Computed values

When a GaN channel with an amorphous Ga0.9Er0.1O1.09N0.27 dielectric is calculated with r2SCAN with hybrid band edges (remark: a learned potential made the glass; 4f levels left out), the hole tunneling barrier is 0.449 eV.